Calculated properties

monoclinic HfO2 (space group P21/c), Lu on Hf's site next to Lu on Hf's site
functional: HSE06 hybrid DFT
metastable transition level ε(1-/2-) measured from the VBM: 0.83 eV
metastable transition level ε(1-/2-) measured down from the CBM: 4.85 eV